Simulation summary

Compound  Space group  System  Method  Remark  Result
carbon  Fd-3m, No. 227  intrinsic stacking fault (ISF) on (111), periodic images 47 Å apart  HSE06 on r²SCAN geometries  a shift away from the gap comes only from the repetition  theoretical narrowing of the energy gap Eg 0.011 eV; valence band maximum relative to that of the perfect crystal 0.046 eV; conduction band offset relative to the perfect crystal (positive upward) 0.035 eV
silicon  Fd-3m, No. 227  coherent twin interface on the (111) plane, 2% in-plane biaxial compression, periodic images 35 Å apart  HSE06 on r²SCAN geometries  not checked against measurements; a shift away from the gap comes only from the repetition  theoretical narrowing of the energy gap Eg -0.035 eV; valence band maximum relative to that of the perfect crystal 0.029 eV; conduction band offset relative to the perfect crystal (positive upward) 0.063 eV
AlAs  F-43m  antiphase boundary on (110), after sliding sideways from the ideal structure, repeated every 30 Å  HSE06 on r²SCAN geometries  not checked against measurements  theoretical narrowing of the energy gap Eg 0.559 eV; valence band maximum relative to that of the perfect crystal 0.477 eV; conduction band offset relative to the perfect crystal (positive upward) -0.082 eV; theoretical band gap of the unfaulted crystal 2.088 eV
CdTe  F-43m  antiphase boundary on (110), after sliding sideways from the ideal structure, under 3% tensile strain along the plane's normal, counting the work against that constant stress, repeated every 31 Å  DFT-r2SCAN  not checked against measurements  theoretical narrowing of the energy gap Eg 0.590 eV; valence band maximum relative to that of the perfect crystal 0.401 eV; conduction band offset relative to the perfect crystal (positive upward) -0.189 eV
silicon carbide  P63mc, No. 186  triple Shockley stacking fault (3SSF) (5,3) on (0001), 4H stacking, Zhdanov indices ordered towards the Si face, with a fault periodicity of 60 Å  TASK on r²SCAN geometries  not checked against measurements  theoretical narrowing of the energy gap Eg 0.621 eV; valence band maximum relative to that of the perfect crystal 0.047 eV; conduction band offset relative to the perfect crystal (positive upward) -0.574 eV
InAs  P63mc  inclusion of four cubically stacked layers on (0001), both faces together, repeated every 57 Å  TASK on r²SCAN geometries  not checked against measurements; a shift away from the gap comes only from the repetition  theoretical narrowing of the energy gap Eg 0.023 eV; valence band maximum relative to that of the perfect crystal -0.004 eV; conduction band offset relative to the perfect crystal (positive upward) -0.027 eV
gallium nitride  P63mc, No. 186  (0001) intrinsic stacking fault with ...ABABCBCB... stacking, 2% in-plane biaxial compression, periodic images 50 Å apart  TASK on r²SCAN geometries  not checked against measurements  theoretical narrowing of the energy gap Eg 0.022 eV; valence band maximum relative to that of the perfect crystal 0.009 eV; conduction band offset relative to the perfect crystal (positive upward) -0.013 eV
gallium antimonide  F-43m, No. 216  (111) nanotwin three interplanar spacings thick, two interfaces together, periodic repeat of 53 Å  TASK on r²SCAN geometries  not checked against measurements; a shift away from the gap comes only from the repetition  theoretical narrowing of the energy gap Eg 0.006 eV; valence band maximum relative to that of the perfect crystal 0.017 eV; conduction band offset relative to the perfect crystal (positive upward) 0.011 eV
zinc telluride  F-43m, No. 216  anti-phase boundary on the (110) plane, after in-plane rigid-body translation from the ideal structure, 3% compressive strain normal to the plane, including work against the constant stress, fault spacing 30 Å  HSE06 on r²SCAN geometries  not checked against measurements  theoretical narrowing of the energy gap Eg 1.035 eV; valence band maximum relative to that of the perfect crystal 0.566 eV; conduction band offset relative to the perfect crystal (positive upward) -0.469 eV; theoretical band gap of the unfaulted crystal 2.243 eV
gallium arsenide  P63mc, No. 186  T2-type planar fault (I3) lying on (0001), periodic images 53 Å apart  HSE06 on r²SCAN geometries  a shift away from the gap comes only from the repetition; may be wrong, to judge by measurements  theoretical narrowing of the energy gap Eg 0.000 eV; valence band maximum relative to that of the perfect crystal -0.009 eV; conduction band offset relative to the perfect crystal (positive upward) -0.009 eV
ZnO  P63mc  I1 stacking fault on (0001), under 3% compressive strain along the plane's normal, counting the work against that constant stress, repeated every 48 Å  TASK on r²SCAN geometries  not checked against measurements  theoretical narrowing of the energy gap Eg 0.046 eV; valence band maximum relative to that of the perfect crystal 0.025 eV; conduction band offset relative to the perfect crystal (positive upward) -0.021 eV
gallium phosphide  F-43m, No. 216  intrinsic stacking fault (ISF) on (111), normal strain of −3% across the plane (negative = compressive), σ⊥ held at the resulting value and its work included, one per 52 Å in a periodic cell  HSE06 on r²SCAN geometries  not checked against measurements; a shift away from the gap comes only from the repetition  theoretical narrowing of the energy gap Eg 0.002 eV; valence band maximum relative to that of the perfect crystal -0.010 eV; conduction band offset relative to the perfect crystal (positive upward) -0.012 eV
indium phosphide  F-43m, No. 216  extrinsic (extra-plane) stacking fault on (111), periodic images 55 Å apart  TASK on r²SCAN geometries  not checked against measurements; a shift away from the gap comes only from the repetition  theoretical narrowing of the energy gap Eg -0.006 eV; valence band maximum relative to that of the perfect crystal 0.007 eV; conduction band offset relative to the perfect crystal (positive upward) 0.013 eV
aluminum antimonide  F-43m, No. 216  anti-phase boundary on the (110) plane, sheared in-plane away from the ideal structure, repeat length 30 Å  TASK on r²SCAN geometries  not checked against measurements  theoretical narrowing of the energy gap Eg 0.503 eV; valence band maximum relative to that of the perfect crystal 0.394 eV; conduction band offset relative to the perfect crystal (positive upward) -0.110 eV
indium antimonide  F-43m, No. 216  intrinsic stacking fault (ISF) on (111), normal strain of −3% across the plane (negative = compressive), σ⊥ held at the resulting value and its work included, one per 51 Å in a periodic cell  DFT-r2SCAN  not checked against measurements  theoretical narrowing of the energy gap Eg 0.034 eV; valence band maximum relative to that of the perfect crystal 0.031 eV; conduction band offset relative to the perfect crystal (positive upward) -0.003 eV
BP  F-43m  intrinsic stacking fault on (111), repeated every 45 Å  HSE06 on r²SCAN geometries  a shift away from the gap comes only from the repetition  theoretical narrowing of the energy gap Eg 0.025 eV; valence band maximum relative to that of the perfect crystal 0.065 eV; conduction band offset relative to the perfect crystal (positive upward) 0.040 eV
beryllium oxide  P63mc, No. 186  (0001) intrinsic stacking fault with ...ABABCBCB... stacking, periodic images 50 Å apart  TASK on r²SCAN geometries  not checked against measurements  theoretical narrowing of the energy gap Eg 0.025 eV; valence band maximum relative to that of the perfect crystal 0.007 eV; conduction band offset relative to the perfect crystal (positive upward) -0.018 eV
cadmium selenide  P63mc, No. 186  (0001) intrinsic stacking fault with ...ABABCBCB... stacking, periodic images 53 Å apart  TASK on r²SCAN geometries  not checked against measurements  theoretical narrowing of the energy gap Eg 0.009 eV; valence band maximum relative to that of the perfect crystal 0.001 eV; conduction band offset relative to the perfect crystal (positive upward) -0.007 eV
germanium  Fd-3m, No. 227  intrinsic stacking fault (ISF) on (111), periodic images 46 Å apart  HSE06 on r²SCAN geometries  -  theoretical narrowing of the energy gap Eg 0.139 eV; valence band maximum relative to that of the perfect crystal 0.037 eV; conduction band offset relative to the perfect crystal (positive upward) -0.103 eV; theoretical band gap of the unfaulted crystal 0.752 eV
aluminum nitride  F-43m, No. 216  anti-phase boundary on the (110) plane, sheared in-plane away from the ideal structure, repeat length 30 Å  DFT-r2SCAN  not checked against measurements  theoretical narrowing of the energy gap Eg 3.109 eV; valence band maximum relative to that of the perfect crystal 2.571 eV; conduction band offset relative to the perfect crystal (positive upward) -0.538 eV
cadmium sulfide  P63mc, No. 186  four-layer cubic inclusion on (0001), two interfaces together, periodic repeat of 54 Å  HSE06 on r²SCAN geometries  not checked against measurements  theoretical narrowing of the energy gap Eg 0.054 eV; valence band maximum relative to that of the perfect crystal 0.021 eV; conduction band offset relative to the perfect crystal (positive upward) -0.033 eV; theoretical band gap of the unfaulted crystal 2.194 eV
indium nitride  P63mc, No. 186  IDB*-type inversion domain boundary on the (10-10) plane, periodic images 31 Å apart  DFT-r2SCAN  not checked against measurements; a shift away from the gap comes only from the repetition  theoretical narrowing of the energy gap Eg 0.000 eV; valence band maximum relative to that of the perfect crystal 0.009 eV; conduction band offset relative to the perfect crystal (positive upward) 0.010 eV
aluminum phosphide  F-43m, No. 216  intrinsic stacking fault (ISF) on (111), periodic images 44 Å apart  DFT-r2SCAN  not checked against measurements; a shift away from the gap comes only from the repetition  theoretical narrowing of the energy gap Eg -0.015 eV; valence band maximum relative to that of the perfect crystal 0.024 eV; conduction band offset relative to the perfect crystal (positive upward) 0.039 eV
boron arsenide  F-43m, No. 216  intrinsic stacking fault (ISF) on (111), 2% in-plane biaxial compression, periodic images 47 Å apart  HSE06 on r²SCAN geometries  not checked against measurements; a shift away from the gap comes only from the repetition  theoretical narrowing of the energy gap Eg 0.002 eV; valence band maximum relative to that of the perfect crystal 0.045 eV; conduction band offset relative to the perfect crystal (positive upward) 0.043 eV